Formula & Space group & Theory & Mean N Bader volume [Å³] & Mean H Bader volume [Å³] & Mean Pt Bader volume [Å³] & Mean C Bader volume [Å³] & Mean O Bader volume [Å³] & Mean Cl Bader volume [Å³] \\
\hline
C₁₄H₁₄Cl₂N₂O₄Pt & C2/c & r2SCAN+rVV10 & 11.4 & 5.8 & 22.2 & 9.4 & 15.7 & 32.4 \\